| compound | symmetry | case | method | remark | result |
|---|---|---|---|---|---|
| Ag5In | P-6m2 | - | PET-MAD-S 1.6 (machine-learned potential) | - | formation energy from the elements 0.03 eV/atom |
| In3Ga3As2Sb4 | P3m1 | - | DFT-PBEsol | - | minimum optical phonon frequency ω_min at the Γ point (imaginary modes negative) 24.52 cm-1 |
| Ba2MnTeO6 | Fm-3m | (001)-plane biaxial strain: -1.5% | DFT-PBEsol | not the ground state; without LO-TO splitting | highest Γ-point phonon frequency 554 cm-1 |
| ScPd2Ag | P4/mmm | - | TM | - | average volume per atom 16.1 Å³ per atom |